ordered Sr0.5Ca0.5Co2As2 [I422] / vdW-DF3-opt2 / volume: 16 Å³/atom